Simulation summary

| compound | case | method | remark | total electron ionization cross section at 12 eV [Å²] | total electron ionization cross section at 15 eV [Å²] | total electron ionization cross section at 20 eV [Å²] | total electron ionization cross section at 30 eV [Å²] | total electron ionization cross section at 50 eV [Å²] | total electron ionization cross section at 70 eV [Å²] |
|---|---|---|---|---|---|---|---|---|---|
| gaseous HfCl4(SMe2) | name: tetrachloro(dimethyl sulfide)hafnium | binary-encounter-Bethe (BEB) theory on Hartree-Fock orbitals with an ωB97M-V threshold | not checked against measurements; Hartree-Fock's electronic state may differ from DFT's | 0.307 | 2.59 | 8.49 | 16.5 | 23.0 | 24.2 |
| gaseous C2HF3 | name: trifluoroethylene | binary-encounter-Bethe (BEB) theory on Hartree-Fock orbitals with an ωB97M-V threshold | not checked against measurements | 0.154 | 0.429 | 0.936 | 2.68 | 4.83 | 5.76 |
| gaseous BMe3(OH2) | name: aquatrimethylboron | binary-encounter-Bethe (BEB) theory on Hartree-Fock orbitals with an ωB97M-V threshold | not checked against measurements | 0.494 | 1.62 | 4.69 | 9.18 | 12.9 | 13.7 |
| gaseous InBr3(NHMe2) | name: tribromo(dimethylamine)indium | binary-encounter-Bethe (BEB) theory on Hartree-Fock orbitals with an ωB97M-V threshold | not checked against measurements | 1.29 | 4.61 | 9.93 | 16.8 | 22.2 | 23.0 |
| gaseous HNO | name: nitroxyl | binary-encounter-Bethe (BEB) theory on Hartree-Fock orbitals with an ωB97M-V threshold | not checked against measurements | 0.114 | 0.344 | 0.802 | 1.81 | 2.87 | 3.26 |
| gaseous ZrCl4(CO) | name: carbonyltetrachlorozirconium | binary-encounter-Bethe (BEB) theory on Hartree-Fock orbitals with an ωB97M-V threshold | not checked against measurements; Hartree-Fock's electronic state may differ from DFT's | 0.0854 | 1.54 | 5.81 | 11.7 | 16.6 | 17.7 |
| gaseous AlCl3(NH3) | name: amminetrichloroaluminium | binary-encounter-Bethe (BEB) theory on Hartree-Fock orbitals with an ωB97M-V threshold | not checked against measurements | 0.127 | 1.89 | 5.44 | 10.2 | 14.0 | 14.6 |
| gaseous ZrF3(NH2) | name: amidotrifluorozirconium | binary-encounter-Bethe (BEB) theory on Hartree-Fock orbitals with an ωB97M-V threshold | not checked against measurements; Hartree-Fock's electronic state may differ from DFT's | 0.145 | 0.449 | 1.52 | 4.12 | 6.82 | 7.98 |
| gaseous CrCl2 | name: chromium dichloride | binary-encounter-Bethe (BEB) theory on Hartree-Fock orbitals with an ωB97M-V threshold | not checked against measurements; Hartree-Fock's electronic state may differ from DFT's | 0.105 | 1.40 | 3.79 | 6.74 | 9.06 | 9.50 |
| gaseous In(O2CH)3 | name: tris(formato)indium | binary-encounter-Bethe (BEB) theory on Hartree-Fock orbitals with an ωB97M-V threshold | not checked against measurements | 0.154 | 1.22 | 3.64 | 8.55 | 13.9 | 16.0 |
| gaseous MoFCl5 | name: pentachlorofluoromolybdenum | binary-encounter-Bethe (BEB) theory on Hartree-Fock orbitals with an ωB97M-V threshold | not checked against measurements; Hartree-Fock's electronic state may differ from DFT's | 0.0793 | 1.43 | 5.58 | 11.8 | 17.3 | 18.6 |
| gaseous Si(CH2SiMe3)Cl3 | name: trichloro(trimethylsilylmethyl)silane | binary-encounter-Bethe (BEB) theory on Hartree-Fock orbitals with an ωB97M-V threshold | not checked against measurements | 0.201 | 2.20 | 8.31 | 17.0 | 24.0 | 25.4 |